Crystal  Space group  Theory  Result
KHgUCl₆  P3̄1c  r2SCAN+rVV10  magnitude of m_s(U) with SOC 1.05 μ_B
Ti₂AuZn₆  Cmmm  r2SCAN  magnitude of m_s(Ti) with SOC 0.35 μ_B
CoAlAm3S7  P63  r2SCAN  magnitude of m_s(Co) with SOC 0.57 μ_B; magnitude of m_s(Am) with SOC 5.79 μ_B; net spin moment μ_S from a spin-orbit calculation 18.53 μB per formula unit
Rb₂KPu₃O₁₂  R3̄m  r2SCAN+U  magnitude of m_s(Pu) with SOC 1.00 μ_B; net spin moment μ_S from a spin-orbit calculation 0.97 μB per formula unit
PaMoO₅  C2/c  r2SCAN  magnitude of m_s(Mo) with SOC 0.45 μ_B
Cs₃SnCl₆  P2₁/c  r2SCAN+rVV10  magnitude of m_s(Sn) with SOC 0.26 μ_B
SrCmAtO₆  P3̄1c  r2SCAN  Cm-site μ_spin magnitude (incl. SO coupling) 6.10 μ_B
Mg₂Ni₃Ir  P6₃/mmc  r2SCAN  magnitude of m_s(Ni) with SOC 0.44 μ_B; magnitude of m_s(Ir) with SOC 0.26 μ_B; net spin moment μ_S from a spin-orbit calculation 1.43 μB per formula unit
CrCm6Si2S14  P3  r2SCAN  magnitude of m_s(Cr) with SOC 3.27 μ_B; Cm-site μ_spin magnitude (incl. SO coupling) 6.52 μ_B
CrPt6Zn  P4/mmm  r2SCAN  magnitude of m_s(Cr) with SOC 3.02 μ_B
Li₃SrOsN₃  R3̄  r2SCAN  magnitude of m_s(Os) with SOC 0.36 μ_B
Rb₄Ce₃PuSe₈  R3̄m  r2SCAN+rVV10  magnitude of m_s(Ce) with SOC 1.00 μ_B; magnitude of m_s(Pu) with SOC 4.66 μ_B; net spin moment μ_S from a spin-orbit calculation 5.84 μB per formula unit